According to PET-OMat-S (machine-learned potential), the Si_In defect (site 1 of 2) in In₂ZnCu₂S₅ (space group P1) (1 in every 8 substituted) has an energy of substitution of 0.70 eV. According to MS2, V substituting for Nb (next to 2 Au and 12 Nb) in Nb3Au2 (space group I4/mmm) (1 in 15) (remark: doubtful: it includes the strain energy of another functional's geometry) has an energy of substitution of 0.24 eV.